| Formula | Space group | Case | Theory | Remark | Result | lab value |
|---|---|---|---|---|---|---|
| Sc₆Si₂C | Fm3̄m | - | r2SCAN | - | cell length a 8.761 Å | - |
| TiNiAg | I4mm | Al substituting for Ni, 1 in 9 | r2SCAN | - | cell length a 3.195 Å; lattice constant c 8.635 Å; ⟨d⟩ from the doped site to its 9 NNs 2.713 Å; volume change per atom 1.445 % | - |
| Sc6PtP2Se3 | P-1 | - | r2SCAN | - | cell length a 3.789 Å; lattice constant b 7.738 Å; lattice constant c 8.614 Å | - |
| MnFe5PtPd | Amm2 | - | PBEsol | - | cell length a 3.097 Å; lattice constant b 8.124 Å; lattice constant c 8.031 Å | - |
| cadmium zinc sulfide (CdZnS₂) | Cm | - | r2SCAN | - | cell length a 13.17 Å; lattice constant b 3.954 Å; lattice constant c 6.944 Å | - |
| Pb₇S₃Se₄ | Cm | Te at the Se position (site 1 of 4), 1 out of 12 | r2SCAN | - | cell length a 7.476 Å; lattice constant b 4.319 Å; lattice constant c 24.80 Å; ⟨d⟩ from the doped site to its 6 NNs 3.185 Å; volume change per atom 0.808 % | - |
| Ti-Cu-Al compound TiCu₂Al | Fm3̄m | vanadium at the Ti position, 25% V substitution | r2SCAN | - | cell length a 5.972 Å; ⟨d⟩ from the doped site to its 8 NNs 2.605 Å; volume change per atom -0.445 % | - |
| Li₂TeO₄ | P4₁22 | - | PBEsol | - | cell length a 6.053 Å; lattice constant c 8.335 Å; ρ 4.470 g/cm³; average nearest-neighbor distance ⟨d_NN⟩ 1.920 Å; average distance d_avg from Te to the 6 nearest atoms 1.963 Å | a = 6.045, c = 8.29 Å (tetragonal, distorted inverse spinel, X-ray diffraction), density 4.48 g/cm³ (tetragonal, distorted inverse spinel, measured density) |
| uranium silicide (USi₃) | Pm3̄m | - | PBEsol | - | cell length a 3.985 Å | a = 4.03 Å (cubic, X-ray diffraction) |
| Cu₂SiTe₃ | Cm | - | r2SCAN | - | cell length a 7.263 Å; lattice constant b 12.50 Å; lattice constant c 4.230 Å; ρ 5.720 g/cm³; average nearest-neighbor distance ⟨d_NN⟩ 2.537 Å; average distance d_avg from Si to the 4 nearest atoms 2.584 Å | Cu2SiTe3 (cubic): density 5.47 g/cm³ (possibly tetragonal) |
| Ag-Sc-In-Al compound AgScInAl | Pmmm | - | r2SCAN | - | cell length a 4.244 Å; lattice constant b 4.250 Å; lattice constant c 4.286 Å; ρ 6.328 g/cm³; average nearest-neighbor distance ⟨d_NN⟩ 3.003 Å; average distance d_avg from In to the 12 nearest atoms 3.012 Å | - |
| SrRh2Sn2 | P4/nmm | - | r2SCAN | - | cell length a 4.545 Å; lattice constant c 10.73 Å | - |
| SrBPO₅ | P3₁ | Ge at the P position, 1 out of 9 | r2SCAN | - | cell length a 6.898 Å; lattice constant c 6.785 Å; ⟨d⟩ from the doped site to its 4 NNs 1.750 Å; volume change per atom 0.807 % | - |
| Ru-Rh compound Ru₃Rh₅ | Pmm2 | - | r2SCAN | - | cell length a 2.706 Å; lattice constant b 4.303 Å; lattice constant c 9.410 Å; ρ 12.39 g/cm³; average nearest-neighbor distance ⟨d_NN⟩ 2.653 Å; average distance d_avg from Rh to the 12 nearest atoms 2.694 Å | - |
| strontium lead telluride (Sr₃PbTe₄) | Pmmm | - | r2SCAN | - | cell length a 4.715 Å; lattice constant b 6.671 Å; lattice constant c 9.441 Å | - |
| MnBi2S4 | P-1 | Al substituting for Mn (site 2 of 2), 1 in 4 | r2SCAN | not the ground state | cell length a 3.958 Å; lattice constant b 6.577 Å; lattice constant c 13.68 Å; ⟨d⟩ from the doped site to its 6 NNs 2.482 Å; volume change per atom -0.117 % | - |